formula & space group & system & measured & method & remark & result \\
\hline
Pd2Pt3 & I4/mmm & (105) surface & - & the study of adsorption in HSE06 (starting from r²SCAN's structures) & - & adsorption energy of H by HSE06 -0.60 eV; adsorption energy of CO by HSE06 -1.849 eV; adsorption energy of H less that of CO by HSE06 1.25 eV \\
cubic Ga8Sb7P & #216 & - & - & QSGW with the vertex & - & band gap by QSGW with the vertex 0.40 eV \\
cubic Zr3ScN & #221 & dilute Au impurity & - & r²SCAN & - & heat of solution of Au -1.39 eV; heat of solution of Au at saturation 0.52 eV; change of volume by one atom of Au -7.0 Å³ \\
YCuSn2 & Cmcm & - & - & r²SCAN & - & net moment 0.0 μB per atom \\
monoclinic MoGd2O6 & - & (241) slab & - & r²SCAN+rVV10 & - & surface energy 1.2 J/m² \\
tetragonal In2Ba3O6 & #139 & - & - & r²SCAN & or more & hole mass in the heaviest direction 50 mₑ \\
rhombohedral Hf3YN4 & #166 & (01-18) slab & - & r²SCAN & - & work function 1.9 eV \\
K2CrO4 & Pnma & - & density 2.74 g/cm³ (tarapacaite, α, orthorhombic, single crystal) & r²SCAN+rVV10 & - & density 2.88 g/cm³; energy above competing phases -169 meV/atom; cohesive energy 4.61 eV/atom \\